Simulation summary

compound	case	functional	remark	result
the gas-phase reaction AlH2(OEt) → AlH + EtOH	-	ωB97M-V//PBE0-D3(BJ)	not checked against measurements	ΔH‡_298K for a single step 296.0 kJ mol⁻¹; Δ‡G (one step, 298 K, 1 bar) 295 kJ mol⁻¹; Δ‡G (one step, 500 K, 1 bar) 295 kJ mol⁻¹; Δ‡G (one step, 700 K, 1 bar) 295 kJ mol⁻¹
non-crystalline InGaZnO₄ formed by cooling at 3 kelvin per picosecond	Ga atom (bonded to 4 O; 3.54 Å from the defect) at an O vacancy (charge 0; the missing O was bonded to 1 In, 1 Ga and 2 Zn; nearest metals Ga at 1.6 Å, Zn at 1.9 Å, Zn at 2.5 Å, In at 2.5 Å and Ga at 3.5 Å)	HSE06 on r2SCAN geometries	such values missed their lab check; a learned potential made the glass	⁷¹Ga quadrupolar coupling constant C_Q 12.3 MHz
wet-etch step in which aqueous F⁻ with NH₄⁺ cleaves the Si-Si bond of Si(OH)₃-SiH₃ (cluster model of Si)	3 additional explicit water molecules, 1 M preassociated etchant, associative pathway	ωB97M-V/SMD//B3LYP-D4	this method missed its lab check; the change with temperature is unreliable	ΔG‡ at 80 °C (maximum rise in G from the reactants or any prior minimum) 61.9 kJ mol⁻¹; log10 of the Eyring rate constant per bond (s⁻¹) at 80 °C and 1 M preassociated etchant 3.7
*Mo(N(CH₃)₂)4 → *Mo(CH₃NCH₂)(N(CH₃)₂)3 + *H over O/Mo(110) (O precoverage 11.4 atoms/nm²)	surface cell area 1.75 nm²	rev-vdW-DF2	this method missed its lab check on clean surfaces' barriers; the layer has a lower arrangement that the search missed; any barrier to entering the layer is left out	transition-state energy referenced to the vapor-phase reactant -1.54 eV